Relaxed structures from a DFT study of the aqueous oxidation of the Ge-Si bond of GeH(OH)2-SiH3 (a cluster model of SiGe) by H2O2 with NH3; 3 further explicit waters, its parts already together, multistep oxidation

They can include metastable forms and fragments. Learned potentials proposed many of the starting structures.

The reactants' complex (1 Ge, 17 H, 1 N, 7 O and 1 Si atoms, singlet), relaxed in B3LYP-D4 in a continuum of water:
27
pbc="F F F"
O -0.499 1.04 -1.013
Ge 1.265 0.917 -0.569
O 1.385 -0.6 0.431
Si 1.787 2.886 0.693
O -0.733 -2.188 -0.098
O -1.265 -1.584 -1.297
N 0.391 -2.489 -3.14
O -2.172 1.759 1
O -1.962 -0.782 2.082
O 0.568 -0.248 3.006
H -0.848 0.134 -1.211
H 2.056 0.567 -1.841
H -1.58 1.565 0.228
H 3.244 2.91 0.97
H 1.398 4.079 -0.097
H 1.026 2.84 1.965
H 0.093 -1.651 0.082
H 1.264 -1.958 -3.091
H -0.644 -1.963 -2.04
H 1.168 -0.435 1.386
H 0.04 -2.392 -4.096
H 0.638 -3.475 -3.016
H -3.023 2.012 0.611
H -2.143 0.11 1.7
H -1.668 -1.321 1.318
H 0.598 0.687 3.262
H -0.381 -0.42 2.776

The products' complex (1 Ge, 17 H, 1 N, 7 O and 1 Si atoms, singlet), relaxed in B3LYP-D4 in a continuum of water:
27
pbc="F F F"
O -2.235 -0.183 -0.735
Ge -1.226 -0.164 -2.219
O -0.229 1.351 -2.17
Si 2.433 -2.723 0.325
O -0.04 -1.473 -2.212
O 1.327 -1.596 -0.008
N 1.522 1.078 0.093
O -2.44 2.306 0.438
O -0.875 -1.113 1.381
O -0.434 1.58 2.151
H -1.749 -0.571 0.052
H -2.124 -0.213 -3.448
H -0.779 2.152 -2.14
H 2.077 -3.541 1.525
H 3.781 -2.135 0.605
H 2.622 -3.689 -0.802
H -1.195 1.943 1.63
H 1.569 0.012 0.09
H 2.458 1.492 0.098
H 0.505 -1.531 -1.354
H 0.984 1.388 0.923
H -2.465 1.435 -0.029
H -3.321 2.412 0.827
H -0.692 -0.252 1.812
H -0.02 -1.352 0.916
H -0.456 2.025 3.011
H 1.002 1.363 -0.759

An intermediate (1 Ge, 17 H, 1 N, 7 O and 1 Si atoms, singlet), relaxed in B3LYP-D4 in a continuum of water:
27
pbc="F F F"
O 0.35 -0.248 -2.126
Ge 0.542 1.519 -1.535
O 1.819 1.395 -0.243
Si -1.587 2.344 -0.745
O -2.381 -0.165 -1.881
O -2.281 0.564 -0.624
N 0.662 -2.218 -0.159
O 0.762 0.4 2.145
O -1.416 -0.991 1.303
O 2.737 -1.46 1.685
H 0.844 -0.427 -2.942
H 1.32 2.213 -2.681
H 1.433 1.096 0.612
H -2.575 2.655 -1.822
H -1.923 2.314 0.715
H -0.982 3.773 -0.702
H -1.434 -0.362 -2.09
H -1.809 -0.417 0.573
H 1.508 -2.068 0.429
H 0.641 -3.179 -0.513
H 0.649 -1.537 -0.954
H 0.584 1.006 2.879
H -0.092 -0.063 1.95
H -2.152 -1.269 1.866
H -0.177 -2.023 0.423
H 2.848 -2.077 2.424
H 2.11 -0.774 2.013

An intermediate (1 Ge, 17 H, 1 N, 7 O and 1 Si atoms, singlet), relaxed in B3LYP-D4 in a continuum of water:
27
pbc="F F F"
O -2.461 0.872 0.7
Ge -1.412 2.385 0.068
O -0.9 1.624 -1.635
Si 2.454 0.986 2.677
O 2.603 -1.354 1.659
O 1.818 -0.136 1.556
N -0.467 -1.883 -1.286
O 1.552 0.154 -1.24
O -2.464 -0.298 -2.536
O -0.92 -1.175 1.395
H -3.147 0.616 0.064
H -2.688 3.111 -0.63
H -0.025 1.199 -1.539
H 1.616 2.174 2.427
H 2.288 0.444 4.042
H 3.879 1.218 2.363
H 1.947 -1.989 2.006
H -1.25 -1.463 -1.835
H -0.676 -1.776 -0.263
H 0.395 -1.34 -1.477
H -0.338 -2.868 -1.533
H 1.727 0.126 -0.276
H 2.41 0.324 -1.656
H -1.902 0.486 -2.244
H -2.469 -0.268 -3.504
H -0.049 -0.762 1.542
H -1.522 -0.408 1.158
